Calculated properties

monoclinic Ba₃In₂P₄ (C2/c), C incorporated on the P sublattice, crystallographic site 8f, atomic coordinates (0.16, 0.09, 0.57) by r2SCAN+rVV10 with HSE06 band edges -> unpaired electron number in the q = +2 state 1, unpaired electron number in the q = +1 state 0.00, unpaired electron number in the q = 0 state 1, unpaired electron number in the q = -1 state 0.00
Li4GeO4 (Cmcm), Sb on Ge's site by r2SCAN with HSE06 band edges -> unpaired electron number in the q = +1 state 0.00, unpaired electron number in the q = 0 state 1, unpaired electron number in the q = -1 state 0.00